First-principles data

| Compound | Symmetry | Theory | Remark | Excess enthalpy over a mechanical mixture of I-42m Zr3GeO8 and I-42m Sn3GeO8 [meV/atom] |
|---|---|---|---|---|
| Zr2SnGeO8 | I-42m | MACE-MPA-0+D3(BJ) (machine-learned potential) | doubtful: the cell and its end members may not have kept one structure | 17.58 |